Calculations on an isolated slab with 6 metal-atom layers built from bulk ferroelectric Pca21 HfO2 in the (010) orientation (polar axis c, 2×1 cell, bare, doped with 2 Al for Hf and 1 O vacancy per 53 Å² cell, dopants in the second cation layer at the face with the higher vacuum level before doping) with r2SCAN+rVV10 (remark: not checked against measurements) yield a solution energy (taking up corundum and giving off monoclinic HfO2) of 0.526 eV per Al and a change on doping in the vacuum-level step (face with the higher vacuum level before doping minus face with the lower vacuum level before doping) of -0.39 eV.
With r2SCAN on r2SCAN+rVV10 geometries, we obtain for a free-standing (-111) slab of monoclinic (P21/c) ZrO2 with 6 cation layers (with 2 H2O taken up on each face, doped with 1 Al for Zr and 1 interstitial H per 44 Å² cell, dopants in the middle layers) (remark: not checked against measurements) a solution energy (taking up corundum and H2O and giving off monoclinic ZrO2) of 1.076 eV per Al.